Simulation summary

Ru2Si on GaSb(001) was studied in r²SCAN, where its interfacial energy per unit area (γ_int) equals 1.20 J/m².

Ti5Se4 (110) [I4/m] on top of BaZnOS (010) [Cmcm] was studied in r2SCAN+rVV10 with HSE06 band edges (remark: this method failed a lab check: a barrier's change between two metals on one substrate), where its electron barrier height equals 0.55 eV and its hole barrier height equals 2.83 eV.

a ScSb contact to 3C-SiC (100) was studied in r²SCAN, where its interfacial energy per unit area (γ_int) equals 1.99 J/m².

P21/c Ba3As14(010) on P63mc CdBr2(0001) [4H polytype] was studied in r2SCAN+rVV10 with HSE06 band edges, where its valence band offset E_v(film) − E_v(substrate) equals 3.08 eV and its conduction band offset E_c(film) − E_c(substrate) equals 0.95 eV.

Within r2SCAN+rVV10 with HSE06 band edges, Rh(111) on Sr-ended SrSnO3(010) (orthorhombic perovskite structure) is found to have an electron barrier height of 0.69 eV.

SnS (100) [Pnma] with a SrAg5 (10-10) [P6/mmm] overlayer was studied in r2SCAN+rVV10, where its minimum atom–atom distance between film and substrate equals 2.76 Å and its interfacial dipole shift equals -0.52 eV.

Within r2SCAN+rVV10 with HSE06 band edges, V2AlC (0001) [P6_3/mmc] on top of CuSbS2 (001) [Pnma] (remark: this method failed a lab check: a barrier's change between two metals on one substrate) is found to have an electron barrier height of 0.55 eV and a hole barrier height of 1.09 eV.

Within r2SCAN+rVV10 with HSE06 band edges, Pnma LaAsTe(100) on P21/c La2Si2O7(001) is found to have a valence band offset E_v(film) − E_v(substrate) of 3.64 eV and a conduction band offset E_c(film) − E_c(substrate) of -2.86 eV.

a HfW2 contact to CdS (0001) was studied in r²SCAN, where its interfacial energy per unit area (γ_int) equals -0.21 J/m².

a Hf5Si3 contact to InGaAs2 (001) was studied in r²SCAN, where its interfacial energy per unit area (γ_int) equals 0.16 J/m².

Within r2SCAN+rVV10 with HSE06 band edges, C2/m NbAs2(10-1) on Pnma YAlO3(110) (remark: this method failed a lab check: a barrier's change between two metals on one substrate) is found to have an electron barrier height of 3.47 eV and a hole barrier height of 3.89 eV.

a GdSi contact to AlSb (001) was studied in r²SCAN, where its interfacial energy per unit area (γ_int) equals 0.26 J/m².